formula & space group & case & theory & remark & result \\
\hline
α-quartz SiO$_2$ & - & hafnium atom occupying a silicon lattice site complexed with hydrogen in an interstitial position, charge 0, spin 1/2, about C1 symmetry, nucleus: O with 2 Si at 1.61 to 1.62 Å, 2.33 Å from the atom with the most spin, mean of 2 alike & HSE06 & this charge is never the stable one & ¹⁷O Fermi contact term -16.9 MHz; anisotropic part b of the ¹⁷O hyperfine interaction (A∥ = a$_{iso}$ + 2b) -4.83 MHz; electric quadrupole interaction constant eQV_zz/h of O-17 -5.33 MHz; EFG asymmetry (V$_{xx}$ − V$_{yy}$)/V$_{zz}$ 0.17; net unpaired spin inside the atomic Voronoi polyhedron 0.025 electrons; s contribution to the site's PAW-sphere spin magnetisation 0.002 electrons \\
4H-SiC & - & oxygen atom occupying a carbon lattice site complexed with oxygen in an interstitial position, 4H polytype, charge +1, spin 1/2, on the hexagonal site of C, about Cs symmetry, nucleus: O with 1 C at 1.43 Å and 1 Si at 1.59 Å, part of the defect, 2.39 Å from the atom with the most spin & r²SCAN on HSE06 geometries & this charge is never the stable one; in a test radical the isotropic part was over 25% off the all-electron value & ¹⁷O Fermi contact term -36.5 MHz; anisotropic part b of the ¹⁷O hyperfine interaction (A∥ = a$_{iso}$ + 2b) -3.54 MHz \\
monoclinic HfO2 & P21/c & interstitial W, charge -1, spin 1/2, about C1 symmetry, nucleus: O with 3 Hf at 2.10 to 2.17 Å and 1 W at 2.17 Å, 2.17 Å from the atom with the most spin & DD-PBE0 on HSE06 geometries & - & ¹⁷O Fermi contact term -3.07 MHz; anisotropic part b of the ¹⁷O hyperfine interaction (A∥ = a$_{iso}$ + 2b) -2.82 MHz; electric quadrupole interaction constant eQV_zz/h of O-17 -2.18 MHz; net unpaired spin inside the atomic Voronoi polyhedron 0.020 electrons \\
α-Al$_2$O$_3$ & R$\bar{3}$c & iron in an interstitial position, charge 0, spin 1, about S6 symmetry, nucleus: O with 4 Al at 1.85 to 2.05 Å and 1 Fe at 2.13 Å, 2.13 Å from the atom with the most spin, mean of 6 alike & HSE06 & - & ¹⁷O Fermi contact term -17.7 MHz; anisotropic part b of the ¹⁷O hyperfine interaction (A∥ = a$_{iso}$ + 2b) -3.10 MHz; net unpaired spin inside the atomic Voronoi polyhedron 0.019 electrons; s contribution to the site's PAW-sphere spin magnetisation 0.004 electrons; net p-electron spin within the atom's projector augmented-wave sphere 0.014 electrons \\
hafnium zirconium oxide (HfZrO$_4$) & Pc & oxygen-site vacancy, polar orthorhombic phase, Hf and Zr in alternate (001) planes, charge +1, spin 1/2, on the O site with 1 Hf and 2 Zr at a mean 2.11 Å, about C1 symmetry, nucleus: O with 2 Zr at 2.14 to 2.15 Å and 2 Hf at 2.14 to 2.29 Å, 2.15 Å from the atom with the most spin & DD-PBE0 on HSE06 geometries & - & ¹⁷O Fermi contact term -13.3 MHz; anisotropic part b of the ¹⁷O hyperfine interaction (A∥ = a$_{iso}$ + 2b) -2.06 MHz; electric quadrupole interaction constant eQV_zz/h of O-17 -1.18 MHz; net unpaired spin inside the atomic Voronoi polyhedron 0.014 electrons \\
monoclinic ZrO2 & P21/c & interstitial H next to interstitial H, charge +1, spin 1/2, about C1 symmetry, nucleus: O with 4 Zr at 2.14 to 2.29 Å, 2.14 Å from the atom with the most spin & DD-PBE0 on HSE06 geometries & this charge is never the stable one & ¹⁷O Fermi contact term 1.23 MHz; anisotropic part b of the ¹⁷O hyperfine interaction (A∥ = a$_{iso}$ + 2b) -6.29 MHz; electric quadrupole interaction constant eQV_zz/h of O-17 -0.38 MHz; net unpaired spin inside the atomic Voronoi polyhedron 0.072 electrons \\
hexagonal La$_2$O$_3$ & - & oxygen-site vacancy complexed with an oxygen-site vacancy, charge +1, spin 1/2, on the O site with 6 La at a mean 2.73 Å and the O site with 4 La at a mean 2.39 Å, about Cs symmetry, nucleus: O with 6 La at 2.59 to 2.82 Å, 2.59 Å from the atom with the most spin & DD-PBE0 on HSE06 geometries & - & ¹⁷O Fermi contact term -5.63 MHz; anisotropic part b of the ¹⁷O hyperfine interaction (A∥ = a$_{iso}$ + 2b) -1.00 MHz; electric quadrupole interaction constant eQV_zz/h of O-17 0.57 MHz; net unpaired spin inside the atomic Voronoi polyhedron 0.007 electrons \\
β-Ga$_2$O$_3$ & C2/m & interstitial oxygen complexed with interstitial oxygen, charge -1, spin 1/2, about Ci symmetry, nucleus: O with 1 O at 1.30 Å and 1 Ga at 1.97 Å, part of the defect and with the most spin, mean of 2 alike & HSE06 & this charge is never the stable one & ¹⁷O Fermi contact term -42.8 MHz; anisotropic part b of the ¹⁷O hyperfine interaction (A∥ = a$_{iso}$ + 2b) -82.1 MHz; net unpaired spin inside the atomic Voronoi polyhedron 0.446 electrons; s contribution to the site's PAW-sphere spin magnetisation 0.008 electrons; net p-electron spin within the atom's projector augmented-wave sphere 0.381 electrons \\